WF₆(g) + 2 (CH₃)₂NNH₂(g) -> W(s) + 2 CH₃NCH₂(g) + N₂(g) + 6 HF(g) / ωB97M-V with measured sublimation enthalpies (remark: this method missed its lab check) / reaction enthalpy at 298 K: 2.09 eV